| Compound | Symmetry | Case | Functional | Remark | Result |
|---|---|---|---|---|---|
| Cu3SbSe4 | R3m | at 1.5 GPa | DFT-PBE | - | mean density of states in a window of roughly ±0.2 eV centred on EF 0.574 states/eV per atom |
| AlBN2 | No. 187 | - | HSEsol | - | calculated minimum direct energy gap 3.796 eV |
| indium orthophosphate (InPO4) | No. 152 | - | DFT-r2SCAN | doubtful | directional harmonic mean hole mass ⟨1/mh*⟩⁻¹ 6.250 mₑ |
| LaLuAl2O6 | Fm-3m | - | DFT-PBEsol | - | K0 214 GPa |